[transition-state theory on r2SCAN+rVV10] OH-terminated amorphous HfO2 (6.7 OH nm⁻²), tetrakis(dimethylamido)hafnium adsorbed on a full inhibitor layer of 1-octanethiol (bound by OctSH + OH* → C8H17S* + H2O; 4.2 per nm²), 1.19 nm² periodic slab model (remark: not checked against measurements; one patch of a glass that a learned potential made; with estimated vibrations): decadic logarithm of the molecular desorption rate constant in s⁻¹ at 150 °C = 12.5
[transition-state theory on optB88-vdW//r2SCAN+rVV10] Ru(0001) (clean surface), reaction C2F3O2* + H2O → CF3COOH + OH* at a full inhibitor layer of CF3COOH (bound by CF3COOH → C2O2F3* + ½ H2; 6.3 per nm²), cell footprint 1.57 nm², gas pressure set to 10 Pa (remark: r2SCAN+rVV10 missed its lab check on layers' densities and losses): kB T² d ln k/dT for the reaction from the adsorbed state at 250 °C = 1.11 eV, log10 of the surface reaction rate constant relative to the adsorbed state, k in s⁻¹, T = 250 °C = 2.3, log10 of the reverse rate constant in s⁻¹ at 250 °C = 11.5, log10 of the reactive sticking probability at 250 °C = -5.5
[optB88-vdW//r2SCAN+rVV10] bare TiN(100) slab, dicarbonyl(cyclopentadienyl)(ethyl)ruthenium adsorbed on a full inhibitor layer of aniline (bound by aniline → C6H6N* + ½ H2; 4.5 per nm²), 1.78 nm² periodic slab model (remark: not checked against measurements): molecular ΔE_ads (negative for binding) = -0.61 eV
[r2SCAN+rVV10] W(110) (clean surface), full inhibitor layer of butanethiol (bound by BuSH → C4H9S* + ½ H2), inhibitor coverage 6.1 nm⁻² (molecules), 1.48 nm² cell: mean S-W bond length to the surface = 2.48 angstrom, Bader charge of the largest adsorbed moiety of a molecule, averaged over the molecules = -0.62 e, change in surface dipole moment per simulation cell from the uninhibited surface (positive when its positive end faces outward) = 2.00 e Å
[transition-state theory on optB88-vdW//r2SCAN+rVV10] a-SiO2 surface covered with fluorine at 4.1 atoms/nm², reaction F* + Hf(MeCp)2Me(OMe) → OMe* + Hf(MeCp)2MeF (Hf(MeCp)2Me(OMe) = methoxo(methyl)bis(methylcyclopentadienyl)hafnium), cell footprint 1.45 nm², gas pressure set to 10 Pa (remark: r2SCAN+rVV10 missed its lab check on sticking probabilities; a higher saddle may lie on the way; an unconfirmed saddle; from a constrained structure, not a true saddle; one patch of a glass that a learned potential made; the adsorbed molecule has a nearly broken bond; the slab has a lower form): log10 of the surface reaction rate constant relative to the adsorbed state, k in s⁻¹, T = 250 °C = 6.9
[optB88-vdW//r2SCAN+rVV10] native oxide of Co metal (wurtzite CoO(0001) model, 5.7 bridging OH groups per nm²), reaction MoO2Cl2 → MoO2Cl* + Cl* at a full inhibitor layer of 3-hexyne (bound by hexyne + H* → C6H11*; 2.8 per nm²), less one molecule per cell,, 1.40 nm² periodic slab model (remark: not checked against measurements; a lower path may exist; a surface atom is drawn up, over an unknown barrier; the reference layer relaxed to a lower form; the top may be a constrained point on the way into the layer; this method nearly closes the oxide's gap): transition-state energy relative to the separated reactants = -0.27 eV, inhibitor-induced shift in transition-state energy (inhibited minus uninhibited surface, each at its best site) = 2.01 eV
[transition-state theory on rev-vdW-DF2//r2SCAN+rVV10] Cu(111) (clean surface), AlCl3 adsorbed on a full inhibitor layer of aniline (bound by aniline → C6H6N* + ½ H2; 5.4 per nm²), less one molecule per cell,, 1.48 nm² periodic slab model (remark: not checked against measurements; it binds more strongly between the inhibitors; rates may be too high at low temperature; with estimated vibrations): Arrhenius activation energy Ea,des for desorption of the intact molecule, T = 250 °C = 0.79 eV, decadic logarithm of the molecular desorption rate constant in s⁻¹ at 150 °C = 7.0, decadic logarithm of the molecular desorption rate constant in s⁻¹ at 250 °C = 8.8, decadic logarithm of the molecular desorption rate constant in s⁻¹ at 350 °C = 10.0
[r2SCAN+rVV10] OH-terminated amorphous Al2O3 (7.2 OH nm⁻²), reaction O-H* + MoCl5 → O-MoCl4* + HCl at a full inhibitor layer of 1,2-ethanedithiol (bound by ethanedithiol + OH* → C2H5S2* + H2O; 2.7 per nm²), 1.11 nm² periodic slab model (remark: not checked against measurements; an unconfirmed saddle; one patch of a glass that a learned potential made; the slab has a lower form): transition-state energy relative to the separated reactants = 0.51 eV, transition-state energy relative to the adsorbed state = 1.84 eV, inhibitor-induced shift in transition-state energy (inhibited minus uninhibited surface, each at its best site) = 1.82 eV